DFT results

Crystal	Case	Theory	Remark	Mean optical permittivity
yttrium- and titanium-doped Pca2_1 HfO$_{2}$ with the two dopants on 12.5% and 6.25% of the cation sites respectively and 3.12% of the O sites vacant for charge compensation	relaxed lattice parameters and positions (zero stress), one Hf$_{26}$Y$_{4}$Ti$_{2}$O$_{62}$ SQS, no configurational averaging	PBEsol	not checked against measurements; the polar phase is strongly distorted	5.10
Ba,Nb-codoped polar orthorhombic HfO$_{2}$ (Pca2₁) with 3.12% Ba and 6.25% Nb on the cation sites	relaxed lattice parameters and positions (zero stress), one Hf$_{29}$Nb$_{2}$BaO$_{64}$ SQS, no configurational averaging	LDA	not checked against measurements	5.30
ZrO$_{2}$ in the tetragonal P42/nmc structure with Er replacing 6.25% of the cations, charge-balanced by vacancies on 1.56% of the O sites	coherent with the (001) plane of the polar phase at -2% biaxial strain, in its own most stable orientation, one SQS supercell (Zr$_{30}$Er$_{2}$O$_{63}$)	r2SCAN+rVV10	not checked against measurements	5.05
HfO$_{2}$ with the tetragonal P42/nmc structure	film constrained in plane to the (101) net of the polar phase, biaxially strained by -1%, in its own energetically favored orientation	PBEsol	not checked against measurements	5.18
monoclinic ZrO$_{2}$, space group P21/c, with Mg on 3.12% and Ta on 6.25% of cation sites	relaxed lattice parameters and positions (zero stress), one Zr$_{29}$Ta$_{2}$MgO$_{64}$ SQS, no configurational averaging	r2SCAN+rVV10	not checked against measurements	4.89
polar orthorhombic ZrO$_{2}$ (space group 29) with cation-site Be at 9.38% and compensating O vacancies on 4.69% of the O sublattice	relaxed lattice parameters and positions (zero stress), one Zr$_{29}$Be$_{3}$O$_{61}$ SQS, no configurational averaging	PBEsol	not checked against measurements; a more distorted form of the stress-free polar phase is lower	5.20
polar orthorhombic HfO$_{2}$ (space group 29) with cation-site Nd at 18.8% and compensating O vacancies on 4.69% of the O sublattice	relaxed lattice parameters and positions (zero stress), one Hf$_{26}$Nd$_{6}$O$_{61}$ SQS, no configurational averaging	r2SCAN	not checked against measurements; the polar phase is strongly distorted	4.58
Sc,Nb-codoped polar orthorhombic ZrO$_{2}$ (Pca2₁) with 3.12% Sc and 3.12% Nb on the cation sites	relaxed lattice parameters and positions (zero stress), one Zr$_{30}$ScNbO$_{64}$ SQS, no configurational averaging	r2SCAN	not checked against measurements	5.08
ZrO$_{2}$ in the tetragonal P42/nmc structure with Al replacing 6.25% of the cations, charge-balanced by vacancies on 1.56% of the O sites	relaxed lattice parameters and positions (zero stress), one Zr$_{30}$Al$_{2}$O$_{63}$ SQS, no configurational averaging	HSE06	not checked against measurements	4.61
tetragonal (P42/nmc) Hf0.5Zr0.5O2 with La on 6.25% of the cation sites and compensating vacancies on 1.56% of the O sites	clamped to the polar phase's (111) plane at +3% biaxial strain, in its own lowest orientation, one quasi-random Hf15Zr15La2O63 cell	r2SCAN	not checked against measurements; the tetragonal cell is distorted, and is tetragonal only on average	4.82
polar orthorhombic HfO$_{2}$ (space group 29) with cation-site Sr at 6.25% and compensating O vacancies on 3.12% of the O sublattice	relaxed lattice parameters and positions (zero stress), one Hf$_{30}$Sr$_{2}$O$_{62}$ SQS, no configurational averaging	r2SCAN+rVV10	not checked against measurements	4.62
Si-doped t-ZrO$_{2}$ (P42/nmc, 6.25% Si on cation sites)	coherent with the (111) plane of the polar phase at +2% biaxial strain, in its own most stable orientation, one SQS supercell (Zr$_{30}$Si$_{2}$O$_{64}$)	PBEsol	not checked against measurements; the tetragonal cell is distorted, and is tetragonal only on average	5.37
tetragonal (P42/nmc) HfO2 with N on 1.56% of the anion sites and F on 1.56% of the anion sites	Hf$_{32}$O$_{62}$NF supercell, zero stress	PBEsol	not checked against measurements; the tetragonal cell is distorted, and is tetragonal only on average; the atoms moved further after the cell was relaxed, which leaves some stress	5.14
monoclinic HfO$_{2}$, space group P21/c, with Ga on 12.5% and Ta on 12.5% of cation sites	relaxed lattice parameters and positions (zero stress), one Hf$_{24}$Ga$_{4}$Ta$_{4}$O$_{64}$ SQS, no configurational averaging	LDA	not checked against measurements	5.10
tetragonal (P42/nmc) HfO2 with Nd on 6.25% of the cation sites and compensating vacancies on 1.56% of the O sites	clamped to the polar phase's (111) plane at -2% biaxial strain, in its own lowest orientation, one quasi-random Hf30Nd2O63 cell	LDA	not checked against measurements; the tetragonal cell is distorted, and is tetragonal only on average	5.16
tetragonal (P42/nmc) ZrO2 with Y on 6.25% of the cation sites and compensating vacancies on 1.56% of the O sites	clamped to the polar phase's (111) plane at -2% biaxial strain, in its own lowest orientation, one quasi-random Zr30Y2O63 cell	r2SCAN	not checked against measurements; the tetragonal cell is distorted, and is tetragonal only on average	4.97
monoclinic (P21/c) ZrO2 with Mg on 3.12% of the cation sites and Nb on 6.25% of the cation sites	stress-free, one quasi-random Zr29Nb2MgO64 cell	PBEsol	not checked against measurements	5.37
tetragonal (P42/nmc) ZrO2 with uncompensated vacancies on 3.12% of the O sites	stress-free, Zr32O62 cell	r2SCAN	not checked against measurements	5.54
polar orthorhombic ZrO$_{2}$ (space group 29) with cation-site Sb at 12.5% and compensating O vacancies on 3.12% of the O sublattice	relaxed lattice parameters and positions (zero stress), one Zr$_{28}$Sb$_{4}$O$_{62}$ SQS, no configurational averaging	LDA	not checked against measurements	5.75
lanthanum- and gadolinium-doped Pca2_1 ZrO$_{2}$ with the two dopants on 6.25% and 6.25% of the cation sites respectively and 3.12% of the O sites vacant for charge compensation	relaxed lattice parameters and positions (zero stress), one Zr$_{28}$La$_{2}$Gd$_{2}$O$_{62}$ SQS, no configurational averaging	HSE06	not checked against measurements; the polar phase is strongly distorted	4.56
tetragonal P42/nmc HfO$_{2}$ with Sc and Ta substituting 6.25% and 6.25% of the cations, respectively	relaxed lattice parameters and positions (zero stress), one Hf$_{28}$Sc$_{2}$Ta$_{2}$O$_{64}$ SQS, no configurational averaging	r2SCAN	not checked against measurements; the tetragonal cell is distorted, and is tetragonal only on average; the cell is held, and may deform if free	4.76
tetragonal P42/nmc Hf$_{0.5}$Zr$_{0.5}$O$_{2}$ with In and Ta substituting 6.25% and 6.25% of the cations, respectively	relaxed lattice parameters and positions (zero stress), one Hf$_{14}$Zr$_{14}$In$_{2}$Ta$_{2}$O$_{64}$ SQS, no configurational averaging	r2SCAN	not checked against measurements	4.91
m-HfO$_{2}$ (P21/c) with 50 cat.% Zr filling consecutive cation layers one by one along the polar phase's a axis	Hf$_{16}$Zr$_{16}$O$_{64}$ supercell, zero stress	r2SCAN	not checked against measurements	4.70
aluminum- and yttrium-doped Pca2_1 Hf$_{0.5}$Zr$_{0.5}$O$_{2}$ with the two dopants on 6.25% and 6.25% of the cation sites respectively and 3.12% of the O sites vacant for charge compensation	relaxed lattice parameters and positions (zero stress), one Hf$_{14}$Zr$_{14}$Al$_{2}$Y$_{2}$O$_{62}$ SQS, no configurational averaging	PBEsol	not checked against measurements	5.14